Crystal	System	Theory	Remark	Result
methyl-terminated amorphous SiO2 with residual OH (2.8 Si-CH3 and 1.4 OH per nm²), a model of SiOCH	reaction Ru(acac)2(CO)2 → Ru(acac)2(CO)* + CO (Ru(acac)2(CO)2 = bis(acetylacetonato)dicarbonylruthenium) at a full inhibitor layer of (dimethylamino)trimethylsilane (bound by SiMe3(NMe2) + H* → SiC3H9* + C2H7N; 0.7 per nm²), 1.45 nm² surface unit cell	r2SCAN+rVV10	not checked against measurements; one patch of a glass that a learned potential made; the slab may have a lower form	transition-state energy (relative to the separated reactants) 1.29 eV; activation barrier (from the adsorbed state) 2.25 eV; shift of the transition-state energy by the inhibitor (inhibited less uninhibited surface, each at its best site) 0.49 eV; reaction energy (from the separated reactants to the adsorbed products) 1.13 eV; reaction energy (from the separated reactants to the separated products) 1.36 eV
bare Ru(0001)	reaction Ru(EtCp)2 → C14H17Ru* + H* (by C-H scission; Ru(EtCp)2 = bis(ethylcyclopentadienyl)ruthenium) at a full inhibitor layer of C6H6 (bound by C6H6 → C6H6*; 2.5 per nm²), 1.57 nm² cell	optB88-vdW//r2SCAN+rVV10	not checked against measurements; includes a rearrangement of the surface; the inhibitors move aside, over an unknown barrier	transition-state energy (relative to the separated reactants) 0.72 eV; activation barrier (from the adsorbed state) 1.68 eV; shift of the transition-state energy by the inhibitor (inhibited less uninhibited surface, each at its best site) 2.40 eV; reaction energy (from the separated reactants to the adsorbed products) 0.02 eV